r2SCAN run on Mg2BN2Br (space group P-6m2) finished: modulus of rigidity (G) = 31 GPa, modulus of elasticity in tension = 83 GPa
r2SCAN+DMFT at 600 K with a fixed double counting run on MnCd2 (space group Immm), double counting: fixed, bands: r2scan, kelvin: 600 finished: relative change in resistivity for a tenfold reduction in the assumed scattering rate = 12 %, paramagnetic-state power factor at 600 K from dynamical mean-field theory = 5.6 μW/(cm K²), electronic thermal conductivity κe in the paramagnetic state at 600 K from DMFT = 14.2 W m-1 K-1
r2SCAN run on Pb2GeTa4O13 (space group P2_1), (110) surface plane finished: γ_surf = 1.01 J/m²
r2SCAN+rVV10 run on Ba2AuP (space group I4_1/amd) finished: r2SCAN-BTE phonon thermal conductivity at room temperature, maximised over all directions = 1.94 W m-1 K-1
GW (G₀W₀@r2SCAN) run on Li2BeSi4C8 (space group Imm2) finished: calculated band gap = 3.20 eV
HSE06 run on BaPdF4 (space group P4/mbm) finished: calculated minimum direct energy gap = 3.73 eV, calculated SOC-corrected band gap = 3.68 eV
r2SCAN run on Cr2ZrVO6 (space group R3), temperature: 300 (remark: without scattering by spins) finished: r2SCAN-BTE phonon thermal conductivity at room temperature, maximised over all directions = 17.64 W m-1 K-1, isotopically pure average lattice thermal conductivity at room temperature (r2SCAN, BTE) = 15.52 W m-1 K-1, a-axis lattice thermal conductivity at room temperature (r2SCAN, phonon BTE) = 14.22 W m-1 K-1, phonon thermal conductivity along b at room temperature from r²SCAN Boltzmann transport calculations = 14.22 W m-1 K-1, lattice contribution to the c-axis thermal conductivity at room temperature from Boltzmann transport theory at the r2SCAN level = 17.64 W m-1 K-1
PBEsol, with the gap widened to HSE06's run on AlGeSe3 (space group R-3), carriers: electrons finished: electronic dielectric constant with a scissor shift to the HSE06 band gap = 8.2, total (electronic + ionic) dielectric constant with the gap shifted to that of HSE06 = 12.4
r2SCAN run on HfNiGe (space group F-43m) finished: density ρ = 10.45 g/cm^3, formation energy with respect to competing phases = -103 meV per atom, cohesive energy Ec = 5.77 eV/atom
r2SCAN+rVV10 run on NaSbSe2 (space group C2/c) finished: mean atomic volume = 26.4 A^3/atom
r2SCAN run on Ag2MgSiTe4 (space group I-42m) finished: E_f = -0.33 eV/atom
r2SCAN run on YGaGe (space group Cmcm) finished: mean atomic volume = 20.5 A^3/atom
r2SCAN run on Mo2O (space group I4_1/amd) finished: mean atomic volume = 12.2 A^3/atom
r2SCAN, of the electrons alone, at long wavelengths run on SnBrF (space group P212121) finished: birefringence = 0.116, index of refraction = 2.005
HSE06 run on Sc2GeO5 (space group C2/c) finished: calculated band gap = 6.18 eV
r2SCAN run on Ba2Au3Zn (space group Fmmm) finished: spectral bandwidth of optical hyperbolicity = 0.00 eV, chroma in the L*a*b* color space = 7, L* value = 77, a* (CIE 1976 L*a*b*) = -3, b* (yellowness/blueness) = 6, plasma energy (minimum over polarisation directions) = 3.05 eV
vdW-DF-cx run on MgAs2Te2Se2 (space group R-3m) finished: E_f = -0.39 eV/atom
r2SCAN+rVV10 run on BaCu2SnTe4 (space group P3_121) finished: mean atomic volume = 31.9 A^3/atom
Meep, on r2SCAN run on TiIr2Zn (space group Fm-3m) finished: contrast of the reticle's dense line/space pattern = 92.1 %, two-pitch best-focus delta of the mask = 11.2 nm
an optimally tuned hybrid (PBE-based, with a spin-orbit correction) run on bismuth(III) sulfide (Bi2S3) (space group C2/m) finished: calculated Eg,dir − Eg,fund (OT hybrid functional) = 0.05 eV
r2SCAN+rVV10 run on Rb2Cu3Se3 (space group Cmcm), (111) surface plane finished: γ_surf = 0.33 J/m²
r2SCAN+rVV10 run on Ag2NOF7 (space group P1) finished: E_f = -1.02 eV/atom
AMSET without the carriers' screening of phonons (r2SCAN's bands fitted to HSE06's, with spin-orbit coupling) run on pyrite-type CdSe2 (space group Pa-3), temperature: 600, bands: hse06, carriers: electrons, doping: 19 finished: S (AMSET, ne = 10¹⁹ cm⁻³, T = 600 K) = -461 μV/K, n-type PF_max at 600 K calculated with AMSET = 17.6 μW/(cm K²), maximum n-type power factor along the best axis at 600 K (AMSET) = 17.6 μW/(cm K²), AMSET peak σS² along the most favourable axis divided by σS² along the least favourable axis at equal n-type doping and 600 K = 1.0, peak n-type ZT at 600 K with an assumed lattice thermal conductivity = 0.69
r2SCAN+rVV10 run on Ba2OSe (space group P3_121) finished: mean atomic volume = 33.0 A^3/atom
r2SCAN run on NaZn2O2 (space group I4/mmm) finished: transparency bandwidth above the lowest plasmon energy = 2.07 eV, spectral bandwidth of optical hyperbolicity = 0.00 eV, chroma in the L*a*b* color space = 86, L* value = 55, a* (CIE 1976 L*a*b*) = 40, b* (yellowness/blueness) = 77
r2SCAN run on Li6Pd5As (space group P2/m), (001) surface finished: γ_surf = 0.95 J/m²
r2SCAN run on NaCaI3 (space group R3c) finished: ε_elec from r2SCAN = 3.34
r2SCAN run on KWO3 (space group Pm-3m) finished: E_f = -2.33 eV/atom
SCAN run on Sc3Au3SnGe2 (space group P3m1) finished: calculated minimum direct energy gap = 0.76 eV
r2SCAN+U run on Mg3VO4 (space group I4/mmm) finished: density ρ = 4.09 g/cm^3, formation energy with respect to competing phases = 15 meV per atom
r2SCAN+rVV10 run on AgInTeSe (space group Cc) finished: net magnetic moment μ = 0.00 μB/atom
r2SCAN+U run on MnGe(BO3)2 (space group P312) finished: calculated minimum direct energy gap = 2.32 eV, calculated SOC-corrected band gap = 2.25 eV